compound, symmetry, system, method, remark, Epl of the lowest plasmon mode (best-conducting or average polarization) [eV]
Bi₇Sr, Pm3̄m, -, "r2SCAN, for the best-conducting or the mean polarisation", -, 4.40
Heusler Ni₂LiGe, -, -, "r2SCAN, for the best-conducting or the mean polarisation", -, 17.35
Cd₂Sr₃, P4/mbm, -, "r2SCAN, for the best-conducting or the mean polarisation", -, 8.33
SrMg2, Fd-3m, -, "r2SCAN, for the best-conducting or the mean polarisation", -, 9.62
CuNaP, P6₃/mmc, -, "r2SCAN+rVV10, for the best-conducting or the mean polarisation", -, 2.48
NbSnS₂, P6₃/mmc, -, "r2SCAN+rVV10, for the best-conducting or the mean polarisation", -, 4.00
ScNiGa5, P4/mmm, -, "r2SCAN+rVV10, for the best-conducting or the mean polarisation", above a zero of ε1 at 1.62 eV that is too damped to count, 14.97
PtNaSb, F4̄3m, "wavelength: 633, thickness: 10", "PBEsol, for the best-conducting or the mean polarisation", above a zero of ε1 at 2.60 eV that is too damped to count, 11.76
HgLi₇, Pm3̄, "wavelength: 555, thickness: 10", "PBEsol, for the best-conducting or the mean polarisation", -, 6.80
SnTi₂, P6₃/mmc, -, "r2SCAN+rVV10, for the best-conducting or the mean polarisation", -, 17.23
Ru₂ThSiC, Cmcm, -, "r2SCAN, for the best-conducting or the mean polarisation", above a zero of ε1 at 1.07 eV that is too damped to count, 17.21
In6PbTe2, I4mm, -, "r2SCAN, for the best-conducting or the mean polarisation", -, 12.27